DFT results

We ran PBEsol on C5OZr6 (space group C2/m) and found that its bulk modulus is 233 GPa. When a neutral La interstitial in La2Au4InGa3 (space group P-4m2) (30-atom cell, from the pure elements) is calculated with PET-MAD-S 1.6 (machine-learned potential), the formation enthalpy is 2.57 eV. When the (010) surface of Cs2PdS2 (space group Immm) (11.0 Å film) is calculated with HSE12s, the E_vac − E_VBM is 4.44 eV. When a (010)-oriented slab of Ni2SbSn (about 10 Å thick (on the ordered crystal's own axes), with In for the outermost Sn) is calculated with r2SCAN, the density of states N(E) averaged over approximately EF ± 0.2 eV is 0.461 states/eV per atom. When Ge substituting for O (next to 2 V) in HfV2O7 (space group Pa-3) (1 in 28) is calculated with DD-r2SCANH (remark: doubtful), the calculated largest eigenvalue gap in the neighborhood of the Fermi level is 2.384 eV. We ran PBEsol on the (010) surface of Cd2SnO4 (space group C2/m) (8.2 Å film) and found that its E_vac − E_VBM is 5.90 eV. We ran LDA on Pd substituting for Rh in ScRhCuAl (space group F-43m) (1 in 8) and found that its density of states N(E) averaged over approximately EF ± 0.4 eV is 0.544 states/eV per atom. We ran r2SCAN on a neutral P monovacancy (VP) in AsCsP2Zn4 (space group P4/mmm) (32-atom cell) and found that its maximum atom-resolved spin moment is 0.070 μ_B. We ran r2SCAN on TlHgInBrCl5 (space group P1) and found that its formation energy is -1.10 eV atom⁻¹. We ran r2SCAN on As substituting for S (site 3 of 3) in Pb4S3Se (space group Cmmm) (1 in 12) and found that its lattice parameter a is 8.498 Å, its unit-cell edge length b is 24.16 Å, its unit-cell edge length c is 4.251 Å, its average distance from the impurity site to the 6 nearest atoms is 2.987 Å and its lattice volume change on a per-atom basis is -0.281 %. We ran SOGGA on the (110) surface of Co2CuAl3 (space group P4/mmm) (4.0 Å film) (remark: doubtful: it includes the strain energy of another functional's geometry) and found that its surface energy σ is 2.27 J m-2. When AlAs2Ga4Sb3 (space group Cm) is calculated with revTPSS, the calculated largest eigenvalue gap in the neighborhood of the Fermi level is 0.454 eV and the calculated HOMO-LUMO gap is 0.454 eV. We ran PBEsol on a Cu4La3Pt2(001) slab (space group C2/m) (8.0 Å film) and found that its workfunction is 3.26 eV. We ran r2SCAN on the (001) surface of Zr3NbBi (space group C2/m) (11.0 Å film) and found that its workfunction is 4.10 eV. We ran HISS on N7Nb2Ti3W2 (space group P3m1) and found that its density of states N(E) averaged over approximately EF ± 0.4 eV is 0.254 states/eV per atom. We ran r2SCAN on CaGeSr (space group P31m) and found that its lattice parameter a is 8.093 Å and its unit-cell edge length c is 4.859 Å.